Calculated properties

wurtzite BeTe, antimony-for-tellurium substitution by the study of a defect (r2SCAN+rVV10, against HSE06's band edges) => defect formation energy at mid-gap under the most favorable growth conditions 0.20 eV